DFT results

NiRuWSi3(11-20) surface (space group No. 160), 3.9 Å film by BEEF-vdW => density of states within about 0.2 eV of the Fermi level 0.769 states/eV per atom
Al2InNAs2(11-20) surface (space group No. 156), 5.8 Å film by r2SCAN+rVV10 => electron affinity 4.4 eV
NiY2Ge, (010)-oriented film, about 8 Å thick (on the ordered crystal's own axes), with Pd for the outermost Ni by HSE => computed band gap 0.0 eV
CsK2OsO4 (space group I-4m2), (100) surface, 16.0 Å film by HSE => ionization potential 4.0 eV
Hg2Cd2SSe3 (space group No. 6), neutral Cd vacancy (next to 1 S and 3 Se), 32-atom cell by HSE => computed widest gap near the Fermi level 0.796 eV, computed gap between filled and empty levels 0.000 eV
Ga12K11CsH12 (space group No. 1), far pair by GGA-PBEsol => computed gap between filled and empty levels 0.000 eV
SnPdS4 (space group No. 12), neutral Sn on the Pd site, 36-atom cell, from the pure elements by DFT-LDA (remark: doubtful: it includes the strain energy of another functional's geometry) => formation energy -0.5 eV
Pb4Ir (space group No. 125) by PET-MAD-S 1.6 (machine-learned potential) => shear modulus (Hill average) 19.85 GPa, Young's modulus (Hill average) 51.99 GPa, elastic constant C11 85.14 GPa, elastic constant C12 40.30 GPa, elastic constant C13 28.07 GPa, elastic constant C33 58.69 GPa
Si15C (space group Cmm2), neutral C interstitial, 32-atom cell by GFN1-xTB (tight binding) (remark: doubtful) => computed widest gap near the Fermi level 0.215 eV
In4GaAs5 (space group Cm), neutral As vacancy (site 5 of 5), 30-atom cell, from the pure elements by SevenNet-0 (machine-learned potential) => formation energy 1.5 eV
RuGdSi (space group No. 129) by r2SCAN+SOC => computed band gap 0.0 eV
YTi3O6 (space group R3) by MACE-MPA-0 (machine-learned potential) => formation energy -3.1 eV per atom
CoTiSi (space group No. 157), Si-site W (next to 6 Co and 3 Ti), 1 in 9 by DFT-LDA => density of states within about 0.4 eV of the Fermi level 0.852 states/eV per atom
ordered WS1.5Te0.5 (space group No. 8), 2D form, 1 layer by HSE06+D3(BJ) (remark: doubtful) => ionization potential 6.2 eV
Ru5TiSi4(1 1 0) surface (space group No. 123), 8.3 Å film by r²SCAN => surface energy 1.8 J/m²
Nb8Ir (space group I4/mmm), (110) surface, 13.7 Å film by r²SCAN => surface energy 2.5 J/m²